{"compound": "orthorhombic lithium lead scandium oxide LiPbScO4", "space_group": "No. 74", "method": "r2SCAN shifted to the HSE06 gap", "long-wavelength index of refraction": 2.03, "high-frequency relative permittivity": 4.12, "RI at 589 nm": 2.11, "birefringence in the long-wavelength limit": 0.023, "birefringence (λ = 589 nm)": 0.028, "threshold energy for direct absorption of 1 per micrometer [eV]": 2.90}
{"compound": "monoclinic calcium lanthanum ruthenium oxide Ca2LaRuO6", "space_group": "No. 7", "method": "r2SCAN shifted to the HSE06 gap", "long-wavelength index of refraction": 2.20, "high-frequency relative permittivity": 4.82, "RI at 589 nm": 2.31, "birefringence in the long-wavelength limit": 0.047, "birefringence (λ = 589 nm)": 0.066, "V-number": 11}
{"compound": "rhombohedral lithium zirconium iodide Li2ZrI6", "space_group": "No. 148", "method": "r2SCAN shifted to the HSE06 gap + SOC", "long-wavelength index of refraction": 2.28, "high-frequency relative permittivity": 5.18, "RI at 589 nm": 2.55, "birefringence in the long-wavelength limit": 0.015, "birefringence (λ = 589 nm)": 0.004, "threshold energy for direct absorption of 1 per micrometer [eV]": 2.35}
{"compound": "tetragonal cesium sulfide Cs2S2", "space_group": "No. 92", "method": "r2SCAN+rVV10 shifted to the HSE06 gap", "long-wavelength index of refraction": 1.81, "high-frequency relative permittivity": 3.26, "RI at 589 nm": 1.86, "birefringence in the long-wavelength limit": 0.013, "birefringence (λ = 589 nm)": 0.016, "V-number": 18}
{"compound": "monoclinic strontium cerium thorium arsenide Sr2CeThAs4", "space_group": "No. 10", "method": "r2SCAN+rVV10 shifted to the HSE06 gap", "long-wavelength index of refraction": 3.58, "high-frequency relative permittivity": 12.8, "RI at 589 nm": 3.20, "birefringence in the long-wavelength limit": 0.407, "birefringence (λ = 589 nm)": 0.083, "threshold energy for direct absorption of 1 per micrometer [eV]": 1.07}
{"compound": "CaCuO2", "space_group": "Cmmm", "method": "r2SCAN shifted to the HSE06 gap", "long-wavelength index of refraction": 2.24, "high-frequency relative permittivity": 5.00, "RI at 589 nm": 2.38, "birefringence in the long-wavelength limit": 0.486, "birefringence (λ = 589 nm)": 0.641, "V-number": 9.9}
{"compound": "tetragonal BaGe2P2", "space_group": "No. 105", "method": "r2SCAN shifted to the HSE06 gap", "long-wavelength index of refraction": 3.25, "high-frequency relative permittivity": 10.6, "RI at 589 nm": 4.17, "birefringence in the long-wavelength limit": 0.201, "birefringence (λ = 589 nm)": 0.306, "threshold energy for direct absorption of 1 per micrometer [eV]": 1.84}
{"compound": "rhombohedral sodium iron oxide NaFeO3", "space_group": "No. 148", "method": "r2SCAN+U shifted to the HSE06 gap", "long-wavelength index of refraction": 2.63, "high-frequency relative permittivity": 6.91, "RI at 589 nm": 3.06, "birefringence in the long-wavelength limit": 0.413, "birefringence (λ = 589 nm)": 0.640, "threshold energy for direct absorption of 1 per micrometer [eV]": 2.73}